Computed values

## zinc-blende AlAs [F-43m], interstitial Ga, in the lowest form on its migration path
HSE06 hybrid DFT results
remark: not checked against measurements
principal value of the isotropic elastic dipole tensor, P, for q = +1 and EF = E_VBM (positive = expansive): 7.3 eV

## N2H4* → 2 NH2* on (CH3)3CN-precovered Mo(321) (3.0 (CH3)3CN/nm²), 1.67 nm² cell
optB88-vdW//rev-vdW-DF2 results
remark: the same calculation in rev-vdW-DF2 missed its lab check on clean surfaces' barriers; the layer has a lower arrangement that the search missed; the layer rearranges into a higher form than its reference, and a lower one may exist; the search may have missed a lower arrangement of the layer; the clean surface's cell may differ in width
difference in gas-referenced transition-state energy between the covered and clean surfaces (covered − clean): 0.26 eV

## amorphous In-Ga-Zn oxide (In:Ga:Zn = 1:2:1), In atom (bonded to 6 O; 2.73 Å from the defect) at interstitial H (charge -1; as a hydroxyl; nearest metals Ga at 2.5 Å, In at 2.7 Å, In at 3.0 Å, Ga at 3.1 Å and Zn at 3.1 Å)
LAK on r²SCAN geometries results
remark: such values missed their lab check, which had only other elements; a learned potential made the glass; it may ionize in a larger cell; metals trap two of the electrons, and in HSE06 such forms are almost never as stable as charge +1
quadrupole coupling constant C_Q of ¹¹⁵In: 153 MHz

## clean β-Si3N4(0001) surface, O atom (bonded to H and O, and to Si of the surface) of intact adsorbed H2O2, coverage 0.67 per nm²
PBEsol ΔSCF on r²SCAN+rVV10 geometries results
remark: its lab check passed, but had no case like this; the surface is metastable, as it has a lower form; at best metastable, as a reacted form is lower; less sure, as electrons probably drifted into a level that the hole pulls down
O 1s BE (vs. E_vac of the adsorbate-free surface, one-point calibration to experiment): 541.15 eV

## fluorinated monoclinic HfO2(-111), with 18.3 F per nm², one impact of a neutral 50 eV Kr atom, incident along the normal, aimed at a point 0.1 Å from the highest Hf atom, on a line that passes 0.54 Å from F 1.8 Å above the top and 0.10 Å from Hf at the top, slab at 0 K, at the moment of the greatest force on the projectile
RPBE on r²SCAN geometries results
remark: not checked against measurements; one trajectory, not a mean
potential energy U, with U = 0 for the slab at rest and the projectile infinitely far away: 20.25 eV

## interstitially dissolved subsurface H in TiN(100), the most weakly bound atom of an adsorbed layer of 9.8 H atoms/nm² (7 per cell), with the others left on the surface, most stable site 2.15 to 4.3 Å deep
r²SCAN+rVV10 on rescaled rev-vdW-DF2 geometries results
remark: the same calculation in rev-vdW-DF2 missed its lab check on pure metals; reference state: metastable, as a structure with two adatoms bonded lies lower
relative energy (on-surface hydrogen taken as zero): 2.12 eV

## TaC (tantalum carbide) [Fm-3m], substrate-free layer, 1.11 nm thick, parallel to the (110) plane, 7 atomic layers, 300 K, current along [001]
PBEsol on rescaled r²SCAN geometries results
remark: not checked against measurements
ballistic-limit G/W: 10.4 G₀/nm
Sharvin conductance per unit cross section GSh/A: 0.736 ×10¹⁵ S/m²
ballistic G/A as a fraction of the bulk value: 0.774
relative conductivity σ/σ_bulk (constant-τ approximation, same τ for both): 0.466

## one Ne atom on free-standing monolayer 1H-MoS2 with a hole of one ring (three Mo and three S columns), in its physisorption well
r²SCAN+rVV10 results
distance from the centre plane of the sheet: 0.04 angstrom
off-center distance from the middle of the defect, parallel to the surface: 0.11 angstrom
partial charge on Ne (Bader): -0.04 e
distance from the guest Ne to the nearest Mo atom in the sheet: 3.54 angstrom
largest sheet-atom displacement: 0.01 angstrom
total magnetization: 0.00 μ_B

## amorphous InZnO_x (In/Zn = 5/1), O atom (neighbours In at 2.11 Å (which has 5 O), In at 2.12 Å (5 O), In at 2.23 Å (6 O), In at 2.27 Å (6 O); 3.8 Å from the defect) at an O vacancy (charge +2; the missing O was bonded to 3 In; nearest metals In at 1.9 Å, In at 2.1 Å, In at 3.0 Å, In at 3.6 Å and In at 3.7 Å), 1 eV broadening, energy scale calibrated to ZnO's measured peak
r²SCAN with half a core hole results
remark: such values missed their lab check; a learned potential made the glass; includes a lasting rearrangement of the glass
O K-edge absorption onset at a cross section of 0.25 Mb: 531.32 eV
intensity-weighted mean energy of the O K-edge absorption (528–548 eV): 538.52 eV
photon energy of the 1st of 3 absorption maxima at the oxygen K edge: 533.0 eV
absorption peak position E_peak at the O K edge (peak 2 of 3): 538.6 eV
O K-edge absorption peak energy (3rd of 3 peaks): 542.6 eV

## single iridium adatom at the B-type step edge, with its triangular microfacet, on palladium (111)
transition-state theory on PBEsol results
remark: the same calculation in r2SCAN+rVV10 missed its lab check on barriers; the adatom is metastable, as it's lower once it enters or rearranges the surface
hopping rate per path along the step edge, at its foot, at 25 °C: 1.4 s⁻¹
hopping rate per path along the step edge, at its foot, at 100 °C: 400 s⁻¹
hopping rate per path along the step edge, at its foot, at 250 °C: 240000 s⁻¹
hopping rate per path along the step edge, at its foot, at 400 °C: 8.5e+06 s⁻¹

## atomic oxygen adsorbed on the aluminum-terminated (100) surface of RuAl, the most weakly bound atom of an adsorbed layer of 9.8 O atoms/nm² (7 per cell), with the others left on the surface, most stable site
rev-vdW-DF2 results
remark: the layer reconstructs the surface, and other reconstructions may be lower
O vibrational frequency (lowest of three modes, frozen lattice): 310 cm^-1
intermediate frequency among the three frozen-host vibrational modes of the oxygen atom: 444 cm^-1
highest of the three O normal-mode frequencies in a rigid host: 642 cm^-1

## wurtzite InN [P63mc], Mn interstitial defect
r2SCAN meta-GGA results
remark: a lower state may be missing
number of unpaired electrons (q = +3): 4
number of unpaired electrons (q = +2): 5
m_loc(Mn), q = +3, PAW-sphere projection: 3.48 μ_B
m_loc(Mn), q = +2, PAW-sphere projection: 4.14 μ_B

## bare α-Al2O3(0001), C atom (in C6H18N3Zr; bonded to 3 H and N; C-N 1.47 Å; one of 5 alike) of reacted ZrCp(NMe2)3 (split into C6H18N3Zr (on Al and O) and C5H5 (on Al)), coverage 0.73 per nm²
r²SCAN ΔSCF on r²SCAN+rVV10 geometries results
remark: not checked against measurements; other products may be lower
C 1s core-level shift (CLS) referenced to C with 3 H and one N as bonded neighbors in an isolated ZrCp(NMe2)3 molecule: 0.06 eV

## cyclo[C(CHCH)CHCHCHCH](ads) on Rh(100)
rev-vdW-DF2 results
remark: this method missed its lab check
formation energy (reference species: CH4(g), H2(g)): 4.98 eV

## Cl-covered Ge(001)-2×1, reaction P(SiH3)3(g) + Cl* → P(SiH3)2* + SiH3Cl(g) (exchange with a surface group; the two bonds swap partners) at a surface Sn atom next to Ge, 2.56 nm² cell
transition-state theory on ωB97M-V//r²SCAN+rVV10 results
remark: not checked against measurements
decadic logarithm of the rate per available site in 1/s, from the gas phase over the barrier, at 1 Torr and 300 °C: -2.2
decadic logarithm of the rate per available site in 1/s, from the gas phase over the barrier, at 1 Torr and 400 °C: -1.9
decadic logarithm of the rate per available site in 1/s, from the gas phase over the barrier, at 1 Torr and 500 °C: -1.8
log10 of the rate constant in s⁻¹ from the adsorbed state at 300 °C: 6.1
log10 of the rate constant in s⁻¹ from the adsorbed state at 400 °C: 7.0
log10 of the rate constant in s⁻¹ from the adsorbed state at 500 °C: 7.7

## one adsorbed Cl atom on an Re(0001) substrate
r²SCAN+rVV10 results
nearest-neighbor Re distance at the lowest-energy site: 2.50 angstrom
elevation above the unadsorbed surface's outermost atom at the energetically lowest site: 1.92 angstrom
atoms-in-molecules (AIM) charge at the lowest-energy site: -0.55 e
abs(μ_spin) on the adatom (Hirshfeld, lowest site): 0.00 μ_B
hcp-site energy referenced to the fcc site: -0.121 eV

## MoCl4 + SiHCl3 → MoH(SiCl3)Cl4 (gas phase, oxidative addition)
ωB97X-D3(BJ) results
Hirshfeld (stockholder) charge of molybdenum in the product: 0.57 e

## rhombohedral LaAlO3 [R-3c], Ca on La's site next to F on O's site, charge 0, atom: O with 2 Al at 1.88 to 1.89 Å, 1 Ca at 2.52 Å and 3 La at 2.56 to 2.78 Å, 2.5 Å from the defect
PBEsol ΔSCF on r²SCAN geometries results
remark: such values missed their lab check
O 1s XPS chemical shift relative to the defect-free host: -0.07 eV

## Si(110) with a monolayer of H (one on each outermost Si atom), etch step (*Si)(*SiH)2SiH + H2O(g) + NH3(g) → (*Si)(*SiH)2Si(OH) + H2(g) + NH3(g) (H2O replacing H, with NH3 as the proton's relay), 1.25 nm² cell
RPBE//r²SCAN+rVV10 results
remark: not checked against measurements
E_coads (both molecules before reaction, negative when bound): -0.13 eV
energy of the separated products relative to the separated reactants: -0.37 eV
reaction energy from separated reactants to adsorbed products: -0.37 eV
energy required to desorb both gaseous products: 0.00 eV

## α-GaN, In dopant on a Ga site next to a Li interstitial defect, charge +1
r2SCAN meta-GGA results
QTAIM charge of a single N atom 0.1 Å away from the defect centre: -1.65 e
3-atom average of the Ga net atomic charge (Bader) at 2.0 Å from the defect center: 1.59 e
QTAIM charge of a single N atom 3.1 Å away from the defect centre: -1.62 e
2-atom average of the N net atomic charge (Bader) at 3.2 Å from the defect center: -1.66 e
2-atom average of the N net atomic charge (Bader) at 3.3 Å from the defect center: -1.60 e
QTAIM charge of a single N atom 3.4 Å away from the defect centre: -1.60 e

## Mn diffusion along the coincidence interface of Ru(0001) with β-Si3N4(0001), matched at 25:3 surface cells, rotated by 30°, Si3N4 strained by 2.6% and 2.6%
RPBE results
remark: the same calculation in r2SCAN missed its lab check; an idealized interface
solute segregation energy from the preferred site in bulk ruthenium (negative for binding): -0.55 eV

## amorphous La2O3 with one added Zn atom, mean over cells' lowest sites
HSE06 on r²SCAN geometries results
remark: not checked against measurements; a learned potential made the glass; charge or spin leaves the guest in some cells
trap level Et − Ev (+2/0): 3.45 eV

## [Ti(H2PO4)2(OH)3(H2O)]- (solvent: water), octahedral, singlet, ligand bound by 2 phosphoryl O, protonated at phosphoryl O ×4; ligand, in any protonation state: phosphate
B3LYP-D4/C-PCM with no outer waters results
r(O–H) for the most positive H: 0.972 angstrom
ZPVE: 368.1 kJ/mol
ligancy of Ti: 6

## HfZrO4 (hafnium zirconium oxide) [Pc], La dopant on a Zr site next to an O vacancy defect, polar orthorhombic phase, Hf and Zr in alternate (001) planes, charge +1, on the O site with 2 Zr at 2.04 to 2.16 Å and 1 Hf at 2.13 Å
r2SCAN meta-GGA results
remark: such values missed their lab check, which had only other elements
Zr 3d EB(defective) − EB(pristine) in the initial-state picture for an atom 3.0 Å from the defect centre: 0.13 eV